Q: What does r2SCAN give for Sc4InN5 [Immm]?
A: The formation energy is -1.7 eV per atom.

Task: estimate the r2SCAN result for WTiSi3C5 [P3m1] (-0.8% uniaxial strain along [11-20]).
Answer: lowest optical phonon at the zone centre (negative if imaginary) 73.34 cm⁻¹

Q: What does PET-OMAD-S (machine-learned potential) give for Nb3Mo2Rh [P4/mmm]?
A: The volume is 16 Å³ per atom.

Q: What does PET-MAD-S 1.6 (machine-learned potential) give for MgZr3 [I4/mmm] (biaxially strained by +1.5% in the (001) plane, cell otherwise fixed)?
A: The lowest optical phonon at the zone centre (negative if imaginary) is 89.08 cm⁻¹.